MnAg2F6 (space group C2/m) was studied in PET-OMat-S (machine-learned potential), where its mean atomic volume equals 14.4 Å3/atom. Zn2BeMgS4 (space group I-42m) was studied in r2SCAN meta-GGA, where its mean atomic volume equals 18.8 Å3/atom. Within PET-OMat-S (machine-learned potential), Co3Se2 (space group Cmcm) is found to have a mean atomic volume of 13.3 Å3/atom. Within PET-OMat-S (machine-learned potential), Sn6CoLa (space group P4/mmm) (under 1.5 GPa) is found to have a mean atomic volume of 26.1 Å3/atom.